## a-HfO₂ with a surface OH coverage of 6.7 per nm², reaction [C4H9S]* + ZrCp(NMe2)3 → NMe2* + [C4H9S]Zr(C5H5)(NMe2)2 (ZrCp(NMe2)3 = (cyclopentadienyl)tris(dimethylamido)zirconium) at a full inhibitor layer of butanethiol (bound by BuSH + OH* → C4H9S* + H2O; 3.3 per nm²), in-plane cell area 1.19 nm², pressure of the gas 10 Pa
transition-state theory on r2SCAN+rVV10 results
remark: not checked against measurements; from a constrained structure, not a true saddle; one patch of a glass that a learned potential made; with estimated vibrations
Arrhenius activation energy of the reaction from the adsorbed state (250 °C): 1.25 eV
log10 of the prefactor of the reaction from the adsorbed state in s⁻¹ (250 °C): 9.7
log10 of the rate constant of the reaction from the adsorbed state in s⁻¹ (250 °C): -2.4
log10 of the reverse rate constant in s⁻¹ (250 °C): 3.9
log10 of the reaction probability per collision (250 °C): -14.7